DFT results

Compound & Symmetry & System & Method & Result \\
\hline
P2Se5 & P-1 & no spin & r2SCAN+rVV10 & ρ$_{calc}$ 3.97 g/cm3; cohesive energy 2.95 eV per atom \\
tantalum rhodium silicide (TaRh$_{3}$Si) & Pnma & - & r²SCAN & calculated band-gap energy 0.00 eV \\